- RuCo2PtAl4 (space group No. 166), neutral cobalt vacancy, 32-atom host supercell: mBEEF electronic density of states near the Fermi level (within about 0.4 eV) 0.338 states/eV per atom
- AgAl2Te4 (space group No. 111), neutral interstitial tellurium, 28-atom host supercell: r2SCAN+SOC electronic density of states near the Fermi level (within about 0.4 eV) 0.302 states/eV per atom
- MgAuIn (space group No. 216): DFT-r2SCAN (remark: doubtful) electronic density of states near the Fermi level (within about 0.4 eV) 0.419 states/eV per atom
- HfWSi (space group Pnma), Ta substituting for Hf, 1 in 8: BEEF-vdW electronic density of states near the Fermi level (within about 0.4 eV) 0.437 states/eV per atom
- AgTaS3 (space group No. 63), substitutional gold on the silver site, 1 out of 6: r2SCAN-L electronic density of states near the Fermi level (within about 0.4 eV) 0.041 states/eV per atom
- VAu (space group No. 129), neutral interstitial oxygen atom, 32-atom host supercell: r2SCAN+D3(BJ) electronic density of states near the Fermi level (within about 0.4 eV) 0.937 states/eV per atom
- Zr4NbC2N3 (space group No. 160), substitutional tin on the zirconium site (site 2 of 4), x_Sn = 6.25%: DFT-PBEsol (remark: doubtful: the cells may differ in a second way, such as a distortion that only some of them made, so their differences needn't come from the stated change) electronic density of states near the Fermi level (within about 0.4 eV) 0.283 states/eV per atom
- ScAs (space group P63/mmc), neutral As interstitial, 32-atom cell: DFT-r2SCAN electronic density of states near the Fermi level (within about 0.4 eV) 0.210 states/eV per atom
- V6Pd3NiAg2 (space group C2/m): optB86b-vdW electronic density of states near the Fermi level (within about 0.4 eV) 1.070 states/eV per atom
- Mg14AgIn (space group No. 123), neutral magnesium vacancy (site 5 of 5), 32-atom host supercell: r2SCAN+SOC electronic density of states near the Fermi level (within about 0.4 eV) 0.410 states/eV per atom
- ScAu4Zn3 (space group P4/mmm): r2SCAN+SOC electronic density of states near the Fermi level (within about 0.4 eV) 0.343 states/eV per atom
- HfSc3Zn2Al6 (space group No. 160): DFT-PBEsol electronic density of states near the Fermi level (within about 0.4 eV) 0.640 states/eV per atom, ΔE_mix vs. R-3m Sc2ZnAl3 and R-3m Hf2ZnAl3 10.43 meV atom⁻¹
- Ir2AuZn4 (space group No. 65): DFT-r2SCAN electronic density of states near the Fermi level (within about 0.4 eV) 0.285 states/eV per atom
- Pt3Cu2In (space group No. 12), substitutional nickel on the platinum site (next to 6 Cu, 2 In and 4 Pt), 1 out of 18: DFT-r2SCAN electronic density of states near the Fermi level (within about 0.4 eV) 0.401 states/eV per atom
- Pt2SSe2Te (space group No. 8), substitutional iodine on the sulfur site (site 1 of 2), 1 out of 6: DFT-r2SCAN electronic density of states near the Fermi level (within about 0.4 eV) 0.261 states/eV per atom
- Hf3Co2Ni2Si5 (space group Pmm2), neutral H interstitial, 24-atom cell: DFT-HSE06 electronic density of states near the Fermi level (within about 0.4 eV) 0.304 states/eV per atom
- Ti2Nb3Ge3 (space group No. 193), substitutional hafnium on the titanium site, 1 out of 8: DFT-HSE06 electronic density of states near the Fermi level (within about 0.4 eV) 0.665 states/eV per atom
- CoPd5 (space group R32): DFT (LDA) electronic density of states near the Fermi level (within about 0.4 eV) 1.495 states/eV per atom, spin polarisation near the Fermi level -43.49 %, maximum site-projected spin moment 2.091 μB
- Nb2MoSi2 (space group No. 127): DFT-r2SCAN electronic density of states near the Fermi level (within about 0.4 eV) 0.574 states/eV per atom, Hill-averaged shear modulus G_H 130.8 GPa, Hill Young's modulus E_H 326.6 GPa, single-crystal elastic constant C11 395.7 GPa, single-crystal elastic constant C12 141.9 GPa, single-crystal elastic constant C13 144.2 GPa
- RuPt4NiGe4 (space group No. 38): r2SCAN+SOC electronic density of states near the Fermi level (within about 0.4 eV) 0.458 states/eV per atom
- Hf2Ti6C5 (space group Cm), neutral Ti-on-Hf antisite (4-fold site), 26-atom cell: DFT-HSE06 electronic density of states near the Fermi level (within about 0.4 eV) 0.350 states/eV per atom
- ordered Mg1.5Zn1.5La (space group No. 160), substitutional gallium on the zinc site (site 1 of 3), 1 out of 12: DFT-HSE06 electronic density of states near the Fermi level (within about 0.4 eV) 0.358 states/eV per atom
- Ba2PtZn2 (space group No. 12), substitutional nickel on the platinum site, 1 out of 6: DFT-PBEsol electronic density of states near the Fermi level (within about 0.4 eV) 0.634 states/eV per atom
- PdAgZn2 (space group No. 225), substitutional platinum on the palladium site, 1 out of 8: DFT-HSE06 electronic density of states near the Fermi level (within about 0.4 eV) 0.260 states/eV per atom